Compound  Case  Method  Remark  Fermi contact term of the ⁶⁹Ga nucleus [MHz]  Gallium-69 principal hyperfine value of least magnitude [MHz]  Principal ⁶⁹Ga hyperfine coupling constant of intermediate magnitude [MHz]  Gallium-69 principal hyperfine parameter A of largest magnitude [MHz]
underdense amorphous InGaZnO₄ of density 5.24 g/cm³  Ga atom (neighbours O at 1.80, 1.84, 1.85 and 1.86 Å; nearest metal In at 2.97 Å; 4.5 Å from the defect) at an O vacancy holding one H (charge 0; as H on metal; the missing O was bonded to 2 Ga and 1 Zn; nearest metals Zn at 1.6 Å, Ga at 1.9 Å, Ga at 2.7 Å, Zn at 2.8 Å and Zn at 3.6 Å)  DFT (r2SCAN)  not checked against measurements; a learned potential made the glass; this method's Ga and In couplings were 30 to 70% too small in two measured radicals; the isotropic part lacks core polarization; this form is never the stable one in HSE06  51.3  48.8  49.1  56.0